{"formula": "bare Ni(111)", "case": "ordered monolayer of the phosphonic acid C11H25O3P (R-PO(OH)2 → RPO3H* + ½ H2, R = undecyl), 4.81 molecules per nm², 1 per cell", "xc": "BEEF-vdW on rev-vdW-DF2 geometries", "remark": "not checked against measurements", "SAM formation energy per molecule vs the unfunctionalized surface and gas-phase precursor (negative if exothermic) [eV]": -1.79, "bare-substrate work function [eV]": 5.28}
{"formula": "bare WC(0001), ending in W", "case": "ordered monolayer of the phosphonic acid C6H7O3P (R-PO(OH)2 → RPO3H* + ½ H2, R = phenyl), molecular coverage 3.9 nm⁻², 2 per periodic cell", "xc": "BEEF-vdW on rev-vdW-DF2 geometries", "remark": "not checked against measurements", "SAM formation energy per molecule vs the unfunctionalized surface and gas-phase precursor (negative if exothermic) [eV]": -2.50, "bare-substrate work function [eV]": 5.11}
{"formula": "pristine (110) facet of Ta", "case": "ordered monolayer of the phosphonic acid C11H25O4P (R-PO(OH)2 → RPO3H* + ½ H2, R = 11-hydroxyundecyl), molecular coverage 4.35 nm⁻², 1 per periodic cell", "xc": "BEEF-vdW on rev-vdW-DF2 geometries", "remark": "not checked against measurements", "SAM formation energy per molecule vs the unfunctionalized surface and gas-phase precursor (negative if exothermic) [eV]": -3.53, "bare-substrate work function [eV]": 5.01}
{"formula": "pristine (111) facet of Ir", "case": "ordered monolayer of the amine C4H11N (R-NH2 → RNH2*, R = butyl), molecular coverage 3.93 nm⁻², 1 per periodic cell", "xc": "r2SCAN+rVV10 on rev-vdW-DF2 geometries", "remark": "not checked against measurements; a thicker slab probably binds a little more strongly", "SAM formation energy per molecule vs the unfunctionalized surface and gas-phase precursor (negative if exothermic) [eV]": -1.57}
{"formula": "unfunctionalized RuAl(110)", "case": "ordered monolayer of the alcohol C10H5F17O (R-OH → RO* + ½ H2, R = 1H,1H,2H,2H-perfluorodecyl), molecular coverage 2.28 nm⁻², 2 per periodic cell", "xc": "rev-vdW-DF2", "remark": "not checked against measurements; r2SCAN+rVV10's magnetism here may be an artefact", "SAM formation energy per molecule vs the unfunctionalized surface and gas-phase precursor (negative if exothermic) [eV]": -1.68, "ΔE_rxn per unit area (vs uncoated surface + gas, negative if exothermic) [eV/nm²]": -3.8, "bare-substrate work function [eV]": 4.95}
{"formula": "bare tetragonal SrTiO3(001), SrO-ended", "case": "ordered monolayer of the carboxylic acid C9H18O2 (R-COOH → RCOO* + H*, R = octyl, H* on a surface anion), molecular coverage 4.95 nm⁻², 3 per periodic cell", "xc": "r2SCAN+rVV10 on rev-vdW-DF2 geometries", "remark": "not checked against measurements", "SAM formation energy per molecule vs the unfunctionalized surface and gas-phase precursor (negative if exothermic) [eV]": -2.75}
{"formula": "pristine (111) facet of Pt", "case": "ordered monolayer of the phosphonic acid C12H24F3O3P (R-PO(OH)2 → RPO3H* + ½ H2, R = 12,12,12-trifluorododecyl), molecular coverage 5 nm⁻², 1 per periodic cell", "xc": "BEEF-vdW on rev-vdW-DF2 geometries", "remark": "not checked against measurements; includes a rearrangement of the surface", "SAM formation energy per molecule vs the unfunctionalized surface and gas-phase precursor (negative if exothermic) [eV]": -0.87}
{"formula": "adsorbate-free wurtzite-structure ZnO(10-10)", "case": "ordered monolayer of the phosphonic acid C11H25O4P (R-PO(OH)2 → RPO3H* + H*, R = 11-hydroxyundecyl, H* on a surface anion), molecular coverage 3.98 nm⁻², 2 per periodic cell", "xc": "BEEF-vdW on rev-vdW-DF2 geometries", "remark": "not checked against measurements; a proton has passed between the heads, so the equation gives their average form", "SAM formation energy per molecule vs the unfunctionalized surface and gas-phase precursor (negative if exothermic) [eV]": -3.24}
{"formula": "pristine (111) facet of Rh", "case": "ordered monolayer of the phosphonic acid C4H11O3P (R-PO(OH)2 → RPO3H* + ½ H2, R = butyl), molecular coverage 3.22 nm⁻², 1 per periodic cell", "xc": "rev-vdW-DF2", "remark": "not checked against measurements", "SAM formation energy per molecule vs the unfunctionalized surface and gas-phase precursor (negative if exothermic) [eV]": -1.77, "ΔE_rxn per unit area (vs uncoated surface + gas, negative if exothermic) [eV/nm²]": -5.7, "bare-substrate work function [eV]": 5.46}
{"formula": "bare monoclinic ZrO2(001)", "case": "ordered monolayer of the carboxylic acid C7H6O2 (R-COOH → RCOO* + H*, R = phenyl, H* on a surface anion), 3.73 molecules per nm², 1 per cell", "xc": "r2SCAN+rVV10 on rev-vdW-DF2 geometries", "remark": "not checked against measurements; the surface may rebuild to a lower form; includes a rearrangement of the surface", "SAM formation energy per molecule vs the unfunctionalized surface and gas-phase precursor (negative if exothermic) [eV]": -2.86}
{"formula": "clean (0001) facet of α-phase Al2O3", "case": "ordered monolayer of the thiol C18H38S (R-SH → RS* + H*, R = octadecyl, H* on a surface anion), molecular coverage 5.11 nm⁻², 1 per periodic cell", "xc": "optB88-vdW on rev-vdW-DF2 geometries", "remark": "not checked against measurements", "SAM formation energy per molecule vs the unfunctionalized surface and gas-phase precursor (negative if exothermic) [eV]": -3.48}
{"formula": "pristine (110) facet of Mo", "case": "ordered monolayer of the alcohol C10H5F17O (R-OH → RO* + ½ H2, R = 1H,1H,2H,2H-perfluorodecyl), molecular coverage 3.58 nm⁻², 1 per periodic cell", "xc": "optB88-vdW on rev-vdW-DF2 geometries", "remark": "not checked against measurements", "SAM formation energy per molecule vs the unfunctionalized surface and gas-phase precursor (negative if exothermic) [eV]": -2.90}